Relaxed structures from a DFT study of the etch step (*N)2(*NH)SiF + HF(g) + HF(g) → (*N)(*NH)SiF2 + *NH + HF(g) (HF breaking the Si-N back bond (to *N), with a second HF as the proton's relay) on β-Si3N4(0001) with 6.0 OH and 6.0 NH per nm²

They can include metastable forms, forms that only their symmetry keeps from distorting, and reference structures, such as a clean host or a free molecule. Many lattices were held, and may come from another functional. Learned potentials proposed many of the starting structures, and made any amorphous part.

A slab (3 F, 37 H, 60 N, 8 O and 45 Si atoms), relaxed in r2SCAN+rVV10 with the first 60 atoms held:
153
Lattice="13.1581 0 0 -6.5791 11.3953 0 0 0 25" pbc="T T F"
H 10.907 0.976 6
H 6.859 1.361 6
H 1.971 1.461 6
H 4.328 4.775 6
H 0.28 5.159 6
H 8.55 5.26 6
H -2.251 8.573 6
H 6.859 8.958 6
H 1.971 9.058 6
H 4.546 1.866 6.36
H -0.657 2.727 6.36
H 9.269 3.005 6.359
H -2.033 5.664 6.36
H 5.922 6.525 6.36
H 2.689 6.803 6.359
H 4.546 9.463 6.36
H -0.657 10.323 6.36
H -3.89 10.602 6.359
N 8.772 0 7.197
Si 10.487 0.212 7.197
Si 7.731 1.379 7.197
Si 1.52 2.207 7.197
N -0.203 2.392 7.197
N 4.609 2.426 7.197
N 8.752 2.779 7.197
N 2.193 3.798 7.197
Si 3.908 4.011 7.197
Si 1.152 5.177 7.197
Si 8.099 6.006 7.197
N -1.97 6.225 7.197
N 6.376 6.191 7.197
N 2.173 6.577 7.197
N -4.386 7.597 7.197
Si -2.672 7.809 7.197
Si 7.731 8.975 7.197
Si 1.52 9.804 7.197
N -0.203 9.989 7.197
N 4.609 10.023 7.197
N -4.406 10.375 7.197
N 4.386 0 8.649
N 10.985 1.02 8.649
N 1.97 1.372 8.649
N 6.783 1.406 8.649
Si 5.059 1.591 8.649
Si -1.152 2.42 8.649
Si 9.251 3.586 8.649
N -2.193 3.799 8.649
N 4.406 4.818 8.649
N 0.203 5.205 8.649
N 8.549 5.171 8.649
Si -1.52 5.389 8.649
Si 5.427 6.218 8.649
Si 2.672 7.384 8.649
N 4.386 7.597 8.649
N -2.173 8.617 8.649
N 1.97 8.969 8.649
N 6.782 9.003 8.649
Si 5.059 9.188 8.649
Si -1.152 10.017 8.649
Si -3.908 11.183 8.649
Si 10.489 0.198 10.101
Si 7.738 1.387 10.096
Si 1.512 2.216 10.091
N -0.217 2.394 10.106
N 4.618 2.413 10.098
N 8.76 2.79 10.097
N 2.193 3.807 10.118
Si 3.915 3.998 10.097
Si 1.159 5.194 10.095
Si 8.087 6.01 10.097
N -1.967 6.205 10.099
N 6.359 6.189 10.101
N 2.183 6.592 10.099
N -4.382 7.597 10.11
Si -2.664 7.796 10.098
Si 7.74 8.984 10.095
Si 1.502 9.804 10.098
N -0.222 9.993 10.1
N 4.614 10.006 10.098
N -4.398 10.391 10.1
N 2.19 11.392 10.118
N 2.009 1.41 11.532
N 6.796 1.416 11.545
N 0.211 5.222 11.548
N 8.532 5.181 11.548
N -2.157 8.589 11.549
N 1.939 8.97 11.549
N 6.795 8.994 11.537
N 10.972 0.996 11.557
Si 5.077 1.584 11.558
Si -1.165 2.391 11.573
Si 9.238 3.602 11.56
N 4.412 4.792 11.551
Si -1.515 5.374 11.558
Si 5.416 6.201 11.564
Si 2.666 7.405 11.561
Si 5.082 9.18 11.558
Si -1.166 10.002 11.566
Si -3.914 11.203 11.563
N 4.388 0 11.661
N 10.959 3.789 11.657
N 4.386 7.592 11.661
N -0.144 2.361 12.941
N -4.451 10.348 12.933
Si 10.467 0.211 13.019
Si 7.727 1.358 13.01
Si 1.531 2.221 12.976
N 4.568 2.45 12.964
N 8.727 2.74 12.952
Si 3.89 4.024 13.017
Si 1.151 5.153 12.997
Si 8.116 6.018 13.013
N -2.005 6.239 12.979
N 6.409 6.201 12.979
N 2.18 6.522 12.958
Si -2.694 7.833 13.02
Si 7.73 8.963 13.005
Si 1.534 9.81 13.017
N -0.168 10.012 12.97
N 4.564 10.038 12.952
N -4.388 7.599 13.113
N 2.186 11.392 13.148
N 2.184 3.8 13.162
H -2.532 5.626 13.607
H 2.947 6.436 13.627
H 6.115 6.933 13.63
H 4.152 9.413 13.645
H -0.481 10.716 13.641
H 4.173 1.819 13.658
H 9.401 2.806 13.711
H -0.649 2.272 13.821
H -3.929 10.546 13.78
H -0.641 5.851 14.032
F 2.044 1.396 14.245
H 5.256 5.216 14.234
O 11.036 1.013 14.322
O 6.762 1.316 14.329
H 6.073 1.997 14.298
O 4.343 4.888 14.324
O 0.131 5.275 14.3
O 8.686 5.269 14.345
H 1.855 8.034 14.264
O -2.221 8.659 14.338
O 6.764 8.892 14.32
H -1.307 8.976 14.265
O 2.056 8.982 14.324
H 6.105 9.602 14.333
H 8.448 4.349 14.502
H 10.429 1.342 14.999
H -0.393 4.278 15.163
F 9.939 3.022 15.738
F -0.818 3.582 15.749
H 10.853 3.322 15.79
